Calculated properties

Within r²SCAN, the (1 1 2) tetragonal PtCu3Be4 surface (I4/mmm) is found to have a surface energy per unit area of 2.0 J m-2.
Within DD-r2SCANH with spin-orbit coupling, triclinic BaGa2SiS6 (P1) is found to have a smallest vertical gap relative to the band gap Eg, both from DD-r2SCANH of 0.14 eV.
Within HSE06, marcasite FeS2 (Pnnm) is found to have a lattice thermal conductivity along the most conductive direction at 300 K from the Boltzmann transport equation with HSE06 of 91.92 W/(m·K).
the (0 1 0) orthorhombic RaTl surface (Cmcm) was studied in r²SCAN, where its workfunction equals 2.2 eV.
rhombohedral Co4Sn3Ge3Te6 (R-3) (temperature: 300) was studied in r²SCAN, where its lattice contribution to the thermal conductivity at 300 K, maximized over direction (Boltzmann equation, r2SCAN functional) equals 3.72 W/(m·K), its isotopically pure average lattice thermal conductivity at 300 K (r2SCAN, BTE) equals 3.47 W/(m·K), its 4-phonon to total scattering rate ratio for heat-carrying modes (phonon BTE, r2SCAN, 300 K) equals 6.0 %, its Λ50 at 300 K (phonon BTE, r2SCAN) equals 84.1 nm, its lattice contribution to the thermal conductivity along a at 300 K (Boltzmann transport, r2SCAN functional) equals 3.24 W/(m·K) and its κ_lat,b (300 K, BTE, r2SCAN) equals 3.24 W/(m·K).
Within PBEsol, with the gap widened to HSE06's, AgScSe2 (P-3m1) (carriers: holes) is found to have a high-frequency dielectric constant with the band gap corrected to the HSE06 value of 10.1 and a static relative permittivity εr with the bandgap opened to match HSE06 of 33.9.
Zr2InN MAX phase was studied in r2SCAN with the coupling to phonons, where its electronic specific heat coefficient γ calculated with r2SCAN equals 5.51 mJ/(mol K²).
Within r2SCAN+U, tetragonal Cu2CdO4 (I41/a) is found to have a shear modulus of elasticity of 56 GPa and a Young's modulus E of 148 GPa.
tetragonal AlTaSiO6 (P42nm) was studied in HSE06, where its total magnetic moment per atom equals 0.0 Bohr magnetons per atom.
Within rev-vdW-DF2, Ti2Te3 (P63/mmc) is found to have a total magnetic moment per atom of 0.0 Bohr magnetons per atom.
the (1 0 1) triclinic KSbP2S6 surface (P1) was studied in r²SCAN, where its surface energy per unit area equals 0.1 J m-2.
tetragonal FeAlN2 (P-4m2) was studied in r²SCAN, where its B0 equals 191 GPa.
tetragonal AgBe2BTe4 (I-42m) was studied in HSE06, where its calculated band gap equals 2.1 eV.
Within r2SCAN+rVV10, cubic Ru2NbIn (Fm-3m) is found to have a total magnetic moment per atom of 0.0 Bohr magnetons per atom.
Zn3BeSi2O8 (R3) was studied in fully quasi-harmonic phonons in HSE06 (with r2SCAN's k-mesh correction), where its mean linear thermal expansivity at T = 300 K from fully quasi-harmonic HSE06 phonons equals 2.2 ppm/K.
cubic Ag3Sn2Si3P6 (I-43m) was studied in r²SCAN, where its ε∞ (r2SCAN) equals 21.49.